Computed values

crystal	system	method	remark	d_min(Pd–Se), q = 0 [Å]	off-center distance of the Pd dopant, charge state 0 [Å]	d_min(Pd–Se), q = -2 [Å]	off-center distance of the Pd dopant, charge state -2 [Å]
rocksalt lead monoselenide	Pd_Pb	HSE06	this charge state isn't settled	2.54	0.01	2.53	1.62